First-principles data

HSE06 on r²SCAN geometries predicts that a Zn atom (bonded to 4 O; 2.92 Å from the defect) at interstitial H (charge +1; as a hydroxyl; nearest metals In at 2.7 Å, In at 2.8 Å, Zn at 2.9 Å, Zn at 2.9 Å and Ga at 3.1 Å) in amorphous In-Ga-Zn-O (In:Ga:Zn = 1:1:2) (remark: such values missed their lab check; a learned potential made the glass) has a quadrupole coupling C_Q of ⁶⁷Zn of -27.9 MHz.
HSE06 on r²SCAN geometries gives a Zn atom (bonded to 4 O; 3.04 Å from the defect) at an O vacancy holding two H (charge 0; as two H on metals; the missing O was bonded to 2 In and 2 Zn; nearest metals Zn at 1.9 Å, In at 2.4 Å, Zn at 2.6 Å, In at 2.8 Å and Zn at 3.0 Å) in amorphous In-Zn mixed oxide with a molar In-to-Zn ratio of 1:2 (remark: such values missed their lab check; a learned potential made the glass) a quadrupole coupling C_Q of ⁶⁷Zn of -19.8 MHz.